Relaxed structures from a DFT study of these cases:
- an O vacancy with added NH near the interface of amorphous La2O3 on amorphous SiO2
- an O vacancy near the interface of amorphous La2O3 on amorphous SiO2

They can include metastable forms and reference structures, such as a clean host or a free molecule. Learned potentials proposed many of the starting structures, and made any amorphous part.

A periodic cell (HLa36NO123Si35, charge +5, net moment 1 μB), relaxed in HSE06:
196
Lattice="11 0 0 0 11 0 0 0 26.0342" pbc="T T T"
Si 1.362 3.798 0.044
O 4.418 5.947 0.245
O 0.715 8.14 0.168
O 5.737 8.196 0.2
La 1.184 0.62 0.335
La 10.355 6.202 0.522
O 7.247 10.992 0.631
O 2.785 3.333 0.71
La 8.667 2.941 0.835
O 9.795 0.433 0.938
O 0.103 3.408 1.021
O 2.837 10.027 0.988
La 2.608 7.291 1.176
O 5.72 3.507 1.793
O 8.923 5.094 2.07
La 7.179 9.07 2.311
O 5.233 10.444 2.309
O 0.799 6.154 2.431
O 1.176 0.699 2.659
La 3.4 3.863 2.957
O 8.43 2.437 3.082
La 6.14 1.415 3.195
La 6.958 5.216 3.297
O 2.872 8.03 3.331
La 3.021 10.429 3.291
La 10.112 0.072 3.432
O 9.397 8.75 3.416
La 10.559 4.122 3.632
O 3.727 1.837 3.714
O 6.492 7.56 3.933
O 7.622 10.731 4.082
La 0.424 7.699 4.203
O 4.814 5.134 4.326
O 1.774 3.892 4.628
O 10.553 1.984 4.989
O 0.754 10.038 4.956
La 4.299 7.335 5.092
O 10.594 5.714 5.345
La 1.823 1.679 5.353
O 7.658 4.496 5.362
O 6.061 1.86 5.527
La 7.768 8.92 5.707
La 8.37 1.89 5.818
O 3.426 10.683 5.819
O 1.963 7.5 6.051
La 5.556 4.037 6.431
La 1.68 5.221 6.677
O 5.588 8.507 6.837
O 4.046 5.76 7.039
La 5.323 0.153 7.106
La 9.012 5.62 7.15
La 1.808 9.609 7.053
O 7.8 10.831 7.155
O 2.025 2.769 7.449
O 8.981 8.04 7.405
O 8.923 3.161 7.686
O 6.709 5.26 8.182
O 0.176 10.97 8.212
O 5.478 2.418 8.295
O 0.022 5.08 8.303
La 5.17 6.977 8.608
La 10.89 2.334 8.718
O 3.699 10.969 8.817
La 9.278 9.949 8.927
O 2.789 8.116 9.099
La 3.404 2.325 9.332
La 7.412 3.276 9.437
O 9.082 1.436 9.974
O 2.898 6.162 10.146
N 2.292 7.337 10.074
H 0.594 8.157 10.216
O 10.67 8.316 10.448
La 0.224 5.505 10.521
O 1.003 3.356 10.559
O 8.844 4.903 10.678
La 3.05 10.008 10.824
O 5.199 7.604 11.01
O 2.593 1.101 11.107
O 4.143 3.674 11.369
O 8.506 9.84 11.357
O 6.641 2.483 11.626
La 8.726 1.185 12.149
La 6.521 8.997 12.149
Si 5.368 3.18 12.326
O 4.927 10.68 12.286
La 4.112 6.106 12.548
La 1.925 2.626 12.573
La 8.147 5.263 12.716
La 10.223 8.753 12.773
O 10.468 6.208 12.883
O 1.636 9.476 12.891
O 5.835 4.594 12.993
O 1.817 5.098 13.014
O 0.097 1.333 13.082
O 4.652 2.136 13.394
O 8.977 3.238 13.416
O 8.169 7.71 13.51
Si 4.73 0.522 13.656
Si 0.558 5.583 13.92
O 5.713 7.489 13.891
O 9.456 10.657 13.989
O 3.272 0.157 14.26
Si 2.109 10.006 14.348
Si 10.643 0.636 14.487
O 6.022 0.18 14.588
O 10.9 4.353 14.766
Si 7.078 7.651 14.757
Si 9.607 3.341 14.902
O 1.001 6.791 14.916
O 0.86 10.736 15.111
O 2.719 8.73 15.156
O 3.548 6.148 15.339
O 10.114 1.889 15.409
O 7.156 9.043 15.556
O 7.504 6.407 15.677
Si 2.345 7.254 15.697
O 8.397 4.002 15.776
Si 6.589 10.498 15.979
O 5.711 4.616 16.167
Si 7.286 4.997 16.451
Si 4.265 5.238 16.564
O 7.744 0.385 16.671
O 3.161 4.112 16.932
O 5.348 10.33 16.977
O 2.156 7.269 17.287
O 0.925 2.788 17.729
O 4.499 6.281 17.776
Si 8.23 1.101 18.048
O 7.603 5.101 18.028
O 9.835 1.271 18.128
O 7.524 2.55 18.202
Si 2.363 3.389 18.157
Si 3.376 7.304 18.373
O 3.915 8.791 18.5
Si 5.123 9.831 18.5
O 3.334 2.218 18.679
Si 10.717 2.469 18.776
O 9.728 3.747 18.972
Si 8.114 3.866 18.953
O 6.477 9.107 19.057
O 1.961 4.44 19.321
O 4.742 0.104 19.406
O 7.79 0.292 19.355
O 2.906 6.8 19.802
Si 3.648 1.178 19.87
Si 7.525 9.872 20.03
O 0.322 2.087 20.231
O 2.314 0.396 20.34
O 8.941 9.157 20.329
O 7.537 3.982 20.456
Si 2.454 5.419 20.489
Si 0.995 0.919 21.128
O 4.246 2.048 21.111
O 0.278 8.199 21.148
O 3.707 4.696 21.193
O 10.888 10.772 21.309
Si 10.163 9.342 21.386
O 6.72 10.127 21.408
O 1.365 5.854 21.614
Si 4.27 3.414 21.951
Si 7.323 3.807 22.028
Si 1.261 7.388 22.132
O 2.8 7.974 22.193
O 1.548 1.492 22.546
O 5.754 3.768 22.457
O 7.923 2.411 22.619
O 7.929 5.086 22.809
O 9.506 9.189 22.861
Si 6.218 10.035 22.892
O 4.669 9.609 23.148
O 3.443 3.207 23.356
Si 3.774 8.268 23.416
O 6.328 0.473 23.649
O 0.717 7.601 23.649
O 7.066 8.939 23.723
Si 2.361 2.045 23.814
O 4.781 7.104 23.902
Si 7.455 1.63 23.956
Si 8.617 8.641 24.051
Si 8.094 5.588 24.32
O 8.808 7.063 24.363
O 8.743 0.892 24.64
O 0.757 10.227 24.591
O 2.868 8.578 24.748
O 3.204 1.09 24.814
O 1.229 2.77 24.776
Si 1.167 8.725 24.76
O 6.857 2.602 25.09
O 6.641 5.781 25.088
O 9.011 4.674 25.24
Si 5.428 6.862 25.392
O 8.946 9.337 25.491
La 4.895 3.719 25.622
O 1.379 5.36 25.766
La 4.731 10.428 25.935
Si 8.682 10.888 25.938

A periodic cell (HLa36NO123Si35, charge +4, net moment 2 μB), relaxed in HSE06:
196
Lattice="11 0 0 0 11 0 0 0 26.0342" pbc="T T T"
Si 1.203 3.97 0.094
O 4.471 5.96 0.15
O 5.843 8.197 0.146
La 1.216 0.814 0.337
O 0.821 8.206 0.272
O 7.297 0.021 0.649
La 8.688 2.986 0.747
O 9.867 0.461 0.836
O 2.677 3.784 0.809
La 10.063 6.556 0.778
O 2.915 10.393 0.932
O 0.073 3.282 1.044
La 2.489 6.89 1.155
O 5.566 3.382 1.852
O 8.761 5.049 2.121
La 7.17 8.978 2.219
O 5.274 10.379 2.306
O 0.629 6.028 2.457
O 1.196 0.784 2.712
O 9.489 8.459 2.788
O 8.528 2.236 2.883
La 3.367 3.592 3.118
La 6.292 1.34 3.202
O 2.709 7.933 3.219
La 3.032 10.367 3.228
La 6.775 5.271 3.319
La 10.08 10.99 3.252
La 10.41 3.937 3.645
O 6.341 7.563 3.827
O 3.768 1.601 3.964
La 0.355 7.54 4.156
O 7.791 10.507 4.185
O 4.56 5.088 4.527
O 1.62 3.61 4.622
O 0.676 9.919 4.843
O 10.411 1.766 4.954
La 4.139 7.486 5.059
O 6.471 2.126 5.32
O 10.589 5.564 5.317
La 1.616 1.445 5.387
O 7.534 5.018 5.353
La 7.617 8.613 5.767
O 3.542 9.853 5.782
La 8.402 1.303 6.076
O 1.999 7.266 6.088
La 5.626 3.954 6.439
La 1.687 4.98 6.634
O 5.6 8.057 6.911
La 1.521 9.4 6.98
La 9.028 5.505 7.154
O 9.134 7.942 7.29
O 7.525 10.425 7.295
O 1.859 2.581 7.424
O 8.876 3.009 7.605
La 5.042 10.367 7.618
O 10.77 0.008 7.861
O 3.826 4.955 7.91
O 6.778 5.117 8.208
O 5.44 2.192 8.281
O 0.068 4.926 8.263
O 2.923 10.407 8.537
La 10.852 2.267 8.736
La 5.218 6.672 8.9
La 9.173 9.82 8.923
La 3.424 2.81 9.204
La 7.372 3.102 9.38
O 2.412 7.436 9.673
O 5.216 9.105 9.746
O 9.022 1.338 9.985
H 0.661 8.197 10.066
O 10.745 8.195 10.358
O 1.135 3.378 10.486
O 8.952 4.773 10.521
La 0.154 5.446 10.495
N 2.883 6.994 10.73
La 3.135 10.071 10.768
O 2.886 1.23 10.89
O 5.989 6.547 11.21
O 8.541 9.754 11.325
O 4.189 3.807 11.46
O 6.631 2.526 11.608
La 6.455 8.807 11.728
La 8.644 1.16 12.175
Si 5.375 3.162 12.387
O 5.005 10.549 12.355
La 2.013 2.571 12.481
La 7.965 5.329 12.458
La 10.173 8.726 12.727
La 4.234 6.001 12.821
O 10.431 6.188 12.811
O 1.566 9.569 12.814
O 0.087 1.397 13.009
O 1.772 4.999 13.043
O 4.606 2.046 13.312
O 8.877 3.298 13.319
O 5.858 4.426 13.28
O 8.105 7.702 13.408
Si 4.756 0.452 13.658
Si 0.493 5.552 13.88
O 5.626 7.632 13.872
O 9.487 10.666 13.926
O 3.267 0.14 14.22
Si 2.059 10.047 14.28
Si 10.635 0.697 14.416
O 6.012 0.293 14.668
Si 7.036 7.736 14.661
Si 9.488 3.392 14.808
O 10.781 4.397 14.769
O 0.955 6.775 14.872
O 2.625 8.749 15.08
O 0.859 10.833 15.069
O 10.011 1.928 15.309
O 3.509 6.207 15.377
O 7.193 9.101 15.508
O 7.409 6.474 15.606
O 8.292 4.024 15.723
Si 2.264 7.294 15.665
Si 6.612 10.53 15.982
O 5.647 4.697 16.232
Si 7.243 5.071 16.397
Si 4.22 5.33 16.627
O 7.772 0.41 16.679
O 3.108 4.218 16.99
O 5.388 10.333 17.005
O 2.094 7.387 17.258
O 0.922 2.836 17.756
O 4.426 6.394 17.823
Si 8.236 1.161 18.036
O 7.616 5.172 17.973
O 9.84 1.326 18.144
O 7.531 2.611 18.18
Si 2.335 3.469 18.204
Si 3.289 7.428 18.369
O 3.87 8.897 18.539
Si 5.119 9.895 18.532
O 3.337 2.313 18.701
Si 10.709 2.529 18.795
Si 8.114 3.942 18.909
O 9.727 3.814 18.965
O 6.455 9.16 19.127
O 7.775 0.363 19.345
O 4.751 0.198 19.414
O 1.907 4.496 19.385
O 2.75 6.924 19.777
Si 3.679 1.288 19.895
Si 7.531 9.956 20.044
O 0.311 2.16 20.26
O 8.963 9.264 20.337
O 2.354 0.517 20.406
O 7.543 4.06 20.421
Si 2.42 5.529 20.5
O 4.283 2.194 21.11
O 3.759 4.864 21.108
Si 1.021 1.028 21.175
O 0.27 8.258 21.197
O 10.946 10.849 21.344
Si 10.185 9.436 21.399
O 6.743 10.251 21.424
O 1.384 5.932 21.689
Si 4.3 3.592 21.906
Si 7.351 3.865 21.995
Si 1.263 7.475 22.197
O 2.801 8.061 22.218
O 5.784 3.922 22.422
O 1.558 1.627 22.598
O 7.879 2.427 22.563
O 8.063 5.067 22.805
O 9.511 9.319 22.864
Si 6.207 10.118 22.89
O 4.662 9.688 23.138
O 3.419 3.445 23.284
Si 3.793 8.337 23.43
O 6.278 0.546 23.667
O 0.754 7.723 23.716
O 7.067 9.026 23.707
Si 2.384 2.28 23.817
O 4.824 7.171 23.845
Si 7.428 1.686 23.928
Si 8.619 8.709 24.015
Si 8.166 5.637 24.299
O 8.818 7.135 24.273
O 8.708 0.921 24.599
O 0.852 10.31 24.673
O 1.254 2.985 24.786
O 2.943 8.624 24.806
O 3.3 1.434 24.859
Si 1.244 8.803 24.863
O 6.859 2.687 25.048
O 6.684 5.808 25.006
O 9.075 4.836 25.319
Si 5.485 6.887 25.32
O 8.959 9.359 25.472
La 4.832 3.688 25.673
O 0.991 5.513 25.817
La 4.786 10.468 25.933
Si 8.707 10.918 25.906

A periodic cell (HLa36NO123Si35, charge +3, net moment 1 μB), relaxed in HSE06:
196
Lattice="11 0 0 0 11 0 0 0 26.0342" pbc="T T T"
Si 1.197 3.965 0.107
O 4.455 5.955 0.133
O 5.832 8.192 0.136
La 1.21 0.808 0.347
O 0.829 8.193 0.276
O 7.289 0.019 0.646
O 9.866 0.442 0.835
La 8.683 2.989 0.762
O 2.669 3.779 0.829
La 10.045 6.569 0.831
O 2.906 10.389 0.934
O 0.07 3.259 1.045
La 2.478 6.864 1.181
O 5.567 3.35 1.842
O 8.753 5.026 2.148
La 7.162 8.967 2.234
O 5.263 10.37 2.299
O 0.618 6.012 2.482
O 1.191 0.768 2.714
O 9.482 8.399 2.741
O 8.55 2.197 2.868
La 3.374 3.549 3.148
La 6.305 1.328 3.208
O 2.688 7.92 3.227
La 3.025 10.352 3.243
La 10.072 10.98 3.261
La 6.777 5.271 3.383
La 10.424 3.918 3.669
O 6.312 7.555 3.808
O 3.788 1.561 3.986
La 0.347 7.52 4.197
O 7.781 10.476 4.171
O 4.548 5.07 4.529
O 1.618 3.563 4.627
O 0.651 9.897 4.854
O 10.399 1.741 4.953
La 4.124 7.481 5.081
O 6.551 2.234 5.264
O 10.586 5.533 5.336
La 1.591 1.401 5.431
O 7.514 5.194 5.431
La 7.605 8.561 5.799
O 3.518 9.82 5.768
La 8.406 1.294 6.109
O 1.988 7.248 6.097
La 5.64 3.989 6.486
La 1.715 4.947 6.643
O 5.584 8.034 6.91
La 1.509 9.377 7.026
La 9.05 5.526 7.242
O 9.176 7.951 7.286
O 7.527 10.407 7.281
O 1.849 2.551 7.428
O 8.88 3.026 7.593
La 5.045 10.337 7.632
O 10.762 0.048 7.828
O 3.818 4.911 7.891
O 5.485 2.168 8.246
O 0.124 4.927 8.273
O 6.762 5.117 8.263
O 2.927 10.416 8.507
La 10.853 2.317 8.773
La 9.19 9.856 8.941
La 5.131 6.658 8.973
La 3.435 2.684 9.214
La 7.383 3.107 9.384
O 5.247 9.11 9.697
O 2.31 7.532 9.891
O 9.034 1.325 9.97
H 0.686 8.227 10.156
O 10.743 8.321 10.353
O 1.216 3.385 10.464
O 9.078 4.759 10.453
La 0.37 5.504 10.491
La 3.092 9.889 10.757
O 2.853 1.147 10.887
N 3.1 7.143 10.888
O 6.106 6.536 11.152
O 8.52 9.787 11.339
O 4.22 3.753 11.398
O 6.65 2.482 11.585
La 6.438 8.801 11.714
La 8.65 1.16 12.174
La 8.019 5.348 12.344
Si 5.405 3.157 12.357
O 4.973 10.515 12.356
La 2.059 2.512 12.462
La 4.209 6.025 12.723
La 10.168 8.745 12.719
O 10.477 6.214 12.754
O 1.513 9.609 12.86
O 0.079 1.433 13.017
O 1.765 4.96 13.039
O 5.898 4.437 13.205
O 4.632 2.044 13.291
O 8.853 3.313 13.309
O 8.12 7.683 13.402
Si 4.747 0.445 13.637
O 5.632 7.644 13.844
Si 0.497 5.559 13.852
O 9.496 10.689 13.945
O 3.257 0.173 14.226
Si 2.041 10.089 14.306
Si 10.634 0.736 14.426
Si 7.035 7.728 14.637
O 5.999 0.287 14.659
Si 9.464 3.423 14.793
O 10.733 4.455 14.763
O 0.965 6.79 14.838
O 2.605 8.793 15.115
O 0.864 10.902 15.107
O 10 1.968 15.311
O 3.505 6.233 15.361
O 7.204 9.1 15.483
O 7.388 6.494 15.628
Si 2.261 7.315 15.647
O 8.271 4.028 15.73
Si 6.614 10.522 15.959
O 5.629 4.698 16.217
Si 7.222 5.08 16.387
Si 4.205 5.345 16.599
O 7.769 0.413 16.659
O 3.091 4.234 16.974
O 5.405 10.316 17.003
O 2.08 7.383 17.245
O 0.916 2.84 17.753
O 4.416 6.396 17.81
Si 8.23 1.159 18.017
O 7.586 5.167 17.972
O 9.834 1.327 18.137
O 7.521 2.604 18.181
Si 2.33 3.478 18.188
Si 3.278 7.428 18.352
O 3.859 8.898 18.53
Si 5.114 9.89 18.526
O 3.335 2.32 18.683
Si 10.699 2.533 18.785
O 9.716 3.818 18.948
Si 8.101 3.94 18.899
O 6.436 9.152 19.151
O 7.77 0.349 19.319
O 4.739 0.199 19.398
O 1.905 4.495 19.38
O 2.742 6.926 19.764
Si 3.673 1.296 19.878
Si 7.523 9.958 20.044
O 0.294 2.166 20.255
O 8.956 9.265 20.34
O 2.344 0.533 20.394
O 7.549 4.056 20.42
Si 2.417 5.533 20.491
O 4.278 2.201 21.092
O 3.756 4.87 21.104
Si 1.013 1.038 21.17
O 0.264 8.261 21.197
O 10.944 10.851 21.338
Si 10.181 9.44 21.4
O 6.753 10.284 21.427
O 1.38 5.935 21.68
Si 4.296 3.594 21.899
Si 7.351 3.858 21.994
Si 1.26 7.476 22.196
O 2.796 8.063 22.209
O 5.782 3.922 22.408
O 1.549 1.634 22.594
O 7.872 2.417 22.559
O 8.067 5.051 22.814
O 9.509 9.324 22.864
Si 6.203 10.127 22.887
O 4.658 9.69 23.112
O 3.415 3.442 23.273
Si 3.79 8.342 23.421
O 6.268 0.548 23.675
O 0.756 7.719 23.716
O 7.062 9.027 23.693
Si 2.38 2.283 23.817
O 4.819 7.174 23.832
Si 7.424 1.685 23.932
Si 8.612 8.707 24.011
Si 8.163 5.636 24.306
O 8.81 7.135 24.256
O 8.702 0.915 24.598
O 0.843 10.3 24.677
O 1.256 2.993 24.787
O 2.944 8.632 24.796
O 3.294 1.434 24.855
Si 1.244 8.796 24.869
O 6.859 2.694 25.043
O 6.675 5.809 24.997
O 9.066 4.849 25.339
Si 5.473 6.883 25.311
O 8.948 9.354 25.468
La 4.827 3.677 25.697
O 0.977 5.507 25.84
Si 8.7 10.913 25.907
La 4.782 10.458 25.951

A periodic cell (HLa36NO123Si35, charge +3, net moment 1 μB), relaxed in HSE06:
196
Lattice="11 0 0 0 11 0 0 0 26.0342" pbc="T T T"
Si 1.196 3.964 0.093
O 4.46 5.948 0.136
O 5.828 8.189 0.139
La 1.216 0.811 0.339
O 0.818 8.195 0.269
O 7.295 0.006 0.634
La 8.678 2.985 0.743
O 9.87 0.445 0.817
O 2.668 3.766 0.814
La 10.042 6.564 0.811
O 2.908 10.386 0.93
O 0.066 3.264 1.032
La 2.478 6.872 1.167
O 5.567 3.344 1.835
O 8.747 5.016 2.129
La 7.163 8.968 2.231
O 5.265 10.38 2.299
O 0.621 6.011 2.462
O 1.198 0.783 2.707
O 9.467 8.367 2.705
O 8.554 2.186 2.85
La 3.368 3.545 3.131
La 6.311 1.33 3.22
O 2.689 7.922 3.221
La 3.024 10.357 3.24
La 10.069 10.994 3.246
La 6.768 5.292 3.354
La 10.409 3.907 3.651
O 6.303 7.571 3.82
O 3.792 1.567 3.987
La 0.329 7.516 4.165
O 7.797 10.463 4.179
O 4.554 5.074 4.491
O 1.611 3.559 4.614
O 0.62 9.89 4.81
O 10.396 1.742 4.941
La 4.106 7.47 5.078
O 6.561 2.179 5.293
O 10.576 5.529 5.316
La 1.591 1.401 5.422
O 7.517 5.164 5.395
La 7.594 8.575 5.805
O 3.471 9.85 5.782
La 8.429 1.264 6.138
O 1.966 7.241 6.086
La 5.65 3.972 6.458
La 1.694 4.942 6.613
O 5.562 8.059 6.899
La 1.446 9.355 7.001
La 9.045 5.514 7.219
O 9.179 7.95 7.29
O 7.513 10.389 7.315
O 1.857 2.544 7.431
O 8.878 3.024 7.598
La 4.998 10.309 7.659
O 10.723 0.067 7.786
O 3.833 4.936 7.792
O 6.76 5.122 8.237
O 5.452 2.216 8.273
O 0.115 4.926 8.262
O 2.873 10.156 8.566
La 10.858 2.317 8.774
La 5.146 6.661 8.946
La 9.211 9.832 8.939
La 3.439 2.842 9.221
La 7.382 3.116 9.395
O 5.269 9.103 9.715
O 9.038 1.329 9.984
O 10.919 8.272 10.329
H 0.891 8.212 10.398
O 1.174 3.394 10.48
O 9.019 4.774 10.453
La 0.318 5.507 10.5
O 2.95 6.291 10.481
O 2.852 1.22 10.824
La 3.116 9.989 10.842
N 2.775 7.511 11.015
O 6.058 6.559 11.134
O 8.577 9.753 11.316
O 4.227 3.763 11.426
O 6.663 2.512 11.611
La 6.456 8.81 11.712
La 8.666 1.169 12.183
Si 5.417 3.183 12.387
La 7.99 5.355 12.368
O 5.041 10.584 12.355
La 2.055 2.542 12.459
La 4.155 6.045 12.645
La 10.2 8.736 12.714
O 10.448 6.208 12.768
O 1.497 9.692 12.884
O 0.084 1.468 13.031
O 1.737 4.958 13.046
O 5.898 4.475 13.22
O 4.641 2.077 13.326
O 8.865 3.324 13.304
O 8.12 7.699 13.398
Si 4.787 0.48 13.658
O 5.626 7.665 13.814
Si 0.477 5.563 13.863
O 9.537 10.684 13.942
O 3.3 0.172 14.231
Si 2.049 10.129 14.332
Si 10.647 0.755 14.436
Si 7.02 7.738 14.622
O 6.039 0.324 14.675
Si 9.454 3.43 14.797
O 10.72 4.467 14.79
O 0.952 6.81 14.827
O 2.586 8.813 15.122
O 0.896 10.969 15.139
O 9.978 1.973 15.317
O 3.491 6.248 15.347
O 7.193 9.102 15.48
O 7.366 6.497 15.608
Si 2.25 7.328 15.64
O 8.247 4.031 15.716
Si 6.623 10.526 15.969
O 5.611 4.699 16.21
Si 7.201 5.085 16.373
Si 4.189 5.354 16.58
O 7.784 0.388 16.691
O 3.073 4.243 16.954
O 5.392 10.331 16.988
O 2.069 7.39 17.239
O 0.908 2.846 17.751
O 4.404 6.399 17.797
Si 8.231 1.16 18.036
O 7.575 5.173 17.958
O 9.835 1.329 18.157
O 7.521 2.607 18.17
Si 2.325 3.487 18.175
Si 3.27 7.434 18.342
O 3.857 8.903 18.519
Si 5.107 9.899 18.511
O 3.333 2.331 18.666
Si 10.696 2.546 18.789
O 9.709 3.829 18.941
Si 8.093 3.948 18.886
O 6.441 9.168 19.12
O 4.732 0.206 19.388
O 7.764 0.373 19.352
O 1.905 4.505 19.369
O 2.741 6.936 19.758
Si 3.666 1.304 19.862
Si 7.518 9.96 20.037
O 0.292 2.188 20.262
O 8.953 9.268 20.324
O 2.334 0.543 20.373
O 7.539 4.061 20.407
Si 2.414 5.541 20.482
O 4.269 2.208 21.079
O 3.75 4.878 21.1
Si 1.008 1.046 21.161
O 0.265 8.271 21.187
O 10.936 10.86 21.323
Si 10.177 9.447 21.384
O 6.731 10.246 21.419
O 1.373 5.941 21.669
Si 4.29 3.599 21.889
Si 7.344 3.86 21.98
Si 1.255 7.482 22.187
O 2.794 8.062 22.209
O 5.776 3.921 22.399
O 7.868 2.419 22.546
O 1.552 1.626 22.587
O 8.058 5.054 22.799
O 9.5 9.328 22.846
Si 6.197 10.116 22.886
O 4.652 9.685 23.128
O 3.411 3.443 23.265
Si 3.784 8.334 23.425
O 6.267 0.546 23.657
O 0.746 7.724 23.706
O 7.06 9.025 23.698
Si 2.379 2.281 23.808
O 4.815 7.167 23.834
Si 7.422 1.682 23.916
Si 8.614 8.706 23.998
O 8.813 7.133 24.24
Si 8.162 5.636 24.291
O 8.699 0.912 24.584
O 0.849 10.303 24.669
O 3.297 1.436 24.849
O 1.251 2.989 24.775
O 2.936 8.617 24.8
Si 1.238 8.796 24.863
O 6.855 2.689 25.029
O 6.679 5.81 24.994
O 9.068 4.843 25.318
Si 5.474 6.879 25.312
O 8.961 9.352 25.452
La 4.826 3.67 25.688
O 0.987 5.507 25.824
Si 8.706 10.909 25.892
La 4.787 10.46 25.95

A periodic cell (HLa36NO123Si35, charge +2), relaxed in HSE06:
196
Lattice="11 0 0 0 11 0 0 0 26.0342" pbc="T T T"
Si 1.187 3.958 0.149
O 4.388 5.963 0.092
O 5.773 8.202 0.103
O 0.802 8.169 0.284
La 1.164 0.797 0.389
O 7.242 0.049 0.672
O 9.844 0.383 0.846
La 8.652 2.997 0.777
O 2.64 3.761 0.907
La 10.005 6.569 0.919
O 2.836 10.383 0.983
O 0.042 3.239 1.051
La 2.448 6.857 1.236
O 5.549 3.302 1.836
O 8.721 4.993 2.237
La 7.082 8.922 2.258
O 5.209 10.333 2.288
O 0.586 5.989 2.541
O 9.443 8.359 2.747
O 1.14 0.78 2.774
O 8.592 2.11 2.809
La 6.301 1.317 3.151
La 3.348 3.453 3.252
O 2.623 7.935 3.26
La 2.973 10.388 3.317
La 9.997 10.939 3.271
La 6.821 5.168 3.621
La 10.457 3.868 3.683
O 6.218 7.489 3.754
O 3.953 1.489 3.972
O 7.696 10.473 4.148
La 0.295 7.495 4.275
O 4.442 5.072 4.596
O 1.575 3.44 4.713
O 0.583 9.859 4.923
O 10.259 1.721 4.972
O 6.712 2.752 5.003
La 4.082 7.463 5.071
O 10.539 5.46 5.388
La 1.322 1.296 5.668
O 7.442 5.751 5.661
La 7.546 8.417 5.841
O 3.439 9.808 5.816
La 8.279 1.38 6.089
O 1.947 7.226 6.111
La 5.55 4.072 6.584
La 1.664 4.921 6.676
O 5.509 8.054 6.918
La 1.547 9.328 7.11
O 7.513 10.443 7.256
O 9.16 7.969 7.37
O 1.685 2.583 7.535
La 9.001 5.565 7.453
O 8.809 3.069 7.565
La 5.05 10.332 7.647
O 10.809 0.187 7.68
O 3.715 4.813 7.948
O 5.421 2.052 8.043
O 0.166 5.032 8.415
O 6.649 5.057 8.357
O 2.933 10.557 8.537
La 10.74 2.562 8.922
La 9.273 9.967 8.854
La 4.958 6.684 9.068
La 3.361 2.473 9.187
La 7.264 3.004 9.371
O 2.551 7.472 9.605
O 5.225 9.133 9.73
O 9.013 1.273 9.923
H 0.925 8.271 9.934
O 8.893 4.444 10.324
O 0.093 8.654 10.258
O 1.372 3.418 10.492
La 1.038 5.672 10.522
La 3.061 9.799 10.771
N 3.136 7.011 10.868
O 2.854 1.066 10.97
O 6.214 6.573 11.14
O 4.282 3.662 11.332
O 8.615 9.758 11.276
O 6.628 2.275 11.57
La 6.507 8.82 11.684
La 8.691 1.147 12.144
La 8.12 5.317 12.179
Si 5.449 3.082 12.318
O 4.951 10.453 12.386
La 2.138 2.484 12.501
La 4.315 6.032 12.63
O 10.643 6.233 12.579
La 10.271 8.766 12.62
O 1.569 9.631 12.921
O 0.115 1.451 12.996
O 1.861 4.94 13.028
O 6.005 4.386 13.085
O 4.656 2.023 13.311
O 8.837 3.287 13.275
O 8.236 7.679 13.375
Si 4.78 0.417 13.648
Si 0.56 5.566 13.765
O 5.726 7.645 13.809
O 9.564 10.678 13.914
O 3.322 0.166 14.319
Si 10.673 0.751 14.403
Si 2.082 10.109 14.367
O 6.069 0.27 14.631
O 10.722 4.49 14.644
Si 7.135 7.721 14.592
Si 9.474 3.431 14.739
O 1 6.782 14.786
O 0.906 10.962 15.13
O 2.602 8.804 15.191
O 10.033 1.991 15.279
O 3.538 6.239 15.338
O 7.284 9.09 15.461
O 7.454 6.499 15.614
Si 2.277 7.294 15.633
O 8.312 4.025 15.721
Si 6.682 10.505 15.93
O 5.666 4.708 16.169
Si 7.261 5.084 16.357
O 7.824 0.413 16.636
Si 4.239 5.343 16.563
O 3.13 4.221 16.944
O 5.473 10.306 16.98
O 2.087 7.304 17.239
O 0.93 2.855 17.739
O 4.448 6.374 17.793
Si 8.254 1.158 18.002
O 7.597 5.161 17.954
O 9.856 1.329 18.148
O 7.542 2.601 18.171
Si 2.345 3.5 18.166
Si 3.301 7.403 18.324
O 3.864 8.889 18.444
Si 5.117 9.884 18.489
O 3.329 2.34 18.695
Si 10.718 2.547 18.777
O 9.732 3.829 18.933
Si 8.115 3.942 18.888
O 6.412 9.15 19.172
O 7.764 0.343 19.289
O 1.911 4.546 19.329
O 4.707 0.191 19.35
O 2.809 6.938 19.767
Si 3.663 1.291 19.87
Si 7.492 9.979 20.055
O 0.315 2.192 20.252
O 2.333 0.535 20.397
O 7.58 4.054 20.418
O 8.916 9.283 20.378
Si 2.42 5.55 20.475
O 4.285 2.176 21.09
O 3.716 4.835 21.112
Si 1.007 1.052 21.176
O 0.228 8.285 21.205
O 10.919 10.879 21.333
Si 10.153 9.468 21.423
O 6.707 10.355 21.416
O 1.365 5.964 21.643
Si 4.29 3.569 21.901
Si 7.353 3.852 21.991
Si 1.233 7.495 22.192
O 2.758 8.103 22.196
O 5.779 3.929 22.367
O 1.535 1.637 22.607
O 7.854 2.402 22.559
O 8.067 5.028 22.835
O 9.5 9.362 22.894
Si 6.167 10.152 22.88
O 4.621 9.717 23.093
O 3.429 3.402 23.283
Si 3.753 8.372 23.411
O 7.029 9.02 23.631
O 6.247 0.554 23.697
O 0.738 7.711 23.717
Si 2.371 2.269 23.842
O 4.774 7.191 23.799
Si 7.398 1.696 23.947
Si 8.569 8.717 24.003
O 8.778 7.145 24.222
Si 8.129 5.652 24.317
O 8.671 0.932 24.631
O 0.798 10.289 24.7
O 1.267 3.007 24.811
O 2.915 8.657 24.79
O 3.262 1.402 24.88
Si 1.212 8.788 24.885
O 6.832 2.728 25.031
O 6.627 5.827 24.97
Si 5.415 6.89 25.284
O 9.016 4.896 25.388
O 8.855 9.354 25.471
La 4.797 3.678 25.758
O 0.957 5.499 25.894
Si 8.648 10.912 25.931
La 4.713 10.448 25.989
